{"compound": "W3Mg on amorphous SiO2", "method": "r2SCAN with HSE06 band edges", "remark": "a learned potential made the glass; doubtful", "hole injection barrier [eV]": 5.86}
{"compound": "junction between PbTiO3 and K0.5Na0.5SbO3, coherently strained to (001)-oriented LSAT", "method": "a dielectric-dependent hybrid + SOC", "remark": "this method failed a lab check: barrier for electrons", "conduction band offset Ec(K0.5Na0.5SbO3) − Ec(PbTiO3) [eV]": -1.46}
{"compound": "bcc W(110) on pyrochlore Gd2Sn2O7(110)", "method": "r2SCAN+rVV10", "remark": "this method failed a lab check: work of separation", "work of interfacial separation [J/m^2]": 1.51}
{"compound": "cubic KZnF3(100) on tetragonal ZrO2(001)", "method": "r2SCAN+rVV10", "work of interfacial separation [J/m^2]": 1.22, "shortest nearest-neighbor distance across the interface [Å]": 1.86, "dipole-induced potential shift at the interface [eV]": -0.739}
{"compound": "cubic TaN(100) on δ-NbN(100)", "method": "r2SCAN+rVV10", "work of interfacial separation [J/m^2]": 3.47, "shortest nearest-neighbor distance across the interface [Å]": 2.21, "contact potential difference (CPD) [eV]": -0.127}
{"compound": "hexagonal AlN(11-20) on trigonal SiO2(10-10)", "method": "r2SCAN+rVV10", "shortest nearest-neighbor distance across the interface [Å]": 1.74}
{"compound": "monolayer InSe on TiS2", "method": "r2SCAN+rVV10 with HSE06 band edges", "remark": "this method failed a lab check: a barrier's change between two contacts, against spectra", "electron injection barrier [eV]": 1.71, "hole injection barrier [eV]": 0.701}
{"compound": "cubic Y2Ti2O7(110) with a tetragonal BaTiO3(110) overlayer", "method": "r2SCAN+rVV10 with HSE06 band edges", "valence band offset Ev(BaTiO3) − Ev(Y2Ti2O7) [eV]": 0.245, "conduction band offset Ec(BaTiO3) − Ec(Y2Ti2O7) [eV]": -0.972}
{"compound": "Pa-3 CuS2(110) on Fm-3m Na2Te(110)", "method": "r2SCAN+rVV10 with HSE06 band edges", "remark": "this method failed a lab check: a barrier's change between two metals on one substrate", "electron injection barrier [eV]": 1.45, "hole injection barrier [eV]": 1.27}
{"compound": "CaRh2O4", "space_group": "Pnma", "method": "DFT-r2SCAN", "net magnetic moment μ [Bohr magnetons per atom]": 0.00}
{"compound": "DyTcB2", "space_group": "Pnma", "system": "partner: Al(111), face: (1 0 0)", "method": "r2SCAN+rVV10", "adhesion energy per unit area on Al(111) calculated with r2SCAN+rVV10 [J/m^2]": 3.03, "r2SCAN+rVV10 wetting ratio with Al(111)": 1.38, "excess energy per unit area of the interface with aluminum (111) at the r²SCAN+rVV10 level [J/m^2]": 0.79}
{"compound": "trigonal Te(10-10) with a cubic CaS(100) overlayer", "method": "r2SCAN+rVV10 with HSE06 band edges", "valence band offset Ev(CaS) − Ev(Te) [eV]": -1.01, "conduction band offset Ec(CaS) − Ec(Te) [eV]": 1.97}
{"compound": "R-3c Al6Ge5(10-11) on Cmc21 Bi2SiO5(100)", "method": "r2SCAN+rVV10 with HSE06 band edges", "valence band offset Ev(Al6Ge5) − Ev(Bi2SiO5) [eV]": 2.49, "conduction band offset Ec(Al6Ge5) − Ec(Bi2SiO5) [eV]": -0.436}
{"compound": "Lu2Ti4Ga3N3", "space_group": "Cmcm", "system": "(010) face", "method": "DFT-PBEsol", "workfunction [eV]": 3.90}
{"compound": "Ho3Pt2Al4", "space_group": "P-62m", "method": "DFT-PBEsol", "V/N [Å^3/atom]": 19.5}
{"compound": "orthorhombic Pd2B(010)/hexagonal BeO(11-20) contact", "method": "r2SCAN+rVV10 with HSE06 band edges", "remark": "this method failed a lab check: a barrier's change between two metals on one substrate", "electron injection barrier [eV]": 5.16, "hole injection barrier [eV]": 4.43}
{"compound": "Ta3Ru", "space_group": "P4/mmm", "method": "DFT-r2SCAN", "ΔHf [eV per atom]": -0.31}
{"compound": "hexagonal Ti(0001) on cubic LiCl(100)", "method": "r2SCAN+rVV10", "shortest nearest-neighbor distance across the interface [Å]": 2.69, "dipole-induced potential shift at the interface [eV]": 2.48}
{"compound": "Hf4C3N", "space_group": "R-3m", "method": "DFT-r2SCAN", "work of adhesion to the (001) face of MgO calculated with the r²SCAN meta-GGA [J/m^2]": 0.31, "interfacial energy γ with the (001) surface of MgO calculated using the r2SCAN functional [J/m^2]": 2.60, "Wad/W_coh on MgO(001) (r2SCAN)": 0.09}
{"compound": "Os3Hf gate on a-ZrO2", "method": "r2SCAN with HSE06 band edges", "remark": "a learned potential made the glass; doubtful", "hole injection barrier [eV]": 3.75}
{"compound": "YHf7TaAl3", "space_group": "P4mm", "method": "DFT-r2SCAN", "remark": "the magnetic order is undecided", "net magnetic moment μ [Bohr magnetons per atom]": 0.06}
{"compound": "hexagonal LaBr3(11-20) with a monoclinic La2Si2O7(100) overlayer", "method": "r2SCAN+rVV10 with HSE06 band edges", "valence band offset Ev(La2Si2O7) − Ev(LaBr3) [eV]": 0.379, "conduction band offset Ec(La2Si2O7) − Ec(LaBr3) [eV]": 2.92}
{"compound": "cubic PbSe(100) on cubic LaP(100), coincidence cell 2", "method": "r2SCAN+rVV10", "work of interfacial separation [J/m^2]": 0.633, "shortest nearest-neighbor distance across the interface [Å]": 2.94, "dipole-induced potential shift at the interface [eV]": 0.428}
{"compound": "anti-Ruddlesden-Popper Ca4P2O(101) on InSe(0001) (P63/mmc)", "method": "r2SCAN+rVV10", "work of interfacial separation [J/m^2]": 0.530, "shortest nearest-neighbor distance across the interface [Å]": 2.30, "dipole-induced potential shift at the interface [eV]": -1.48}